Simulation summary

With ωB97M-V/SMD//B3LYP-D4 with no outer waters, we obtain for aqueous [MnI(H2O)5]⁺ (octahedral, sextet) a bond order between manganese and iodine from Wiberg analysis of 0.30, a min. Mn–O(aqua) Wiberg bond order (WBO) of 0.13 and a highest Wiberg bond index (WBI) between Mn and a coordinated water molecule of 0.14.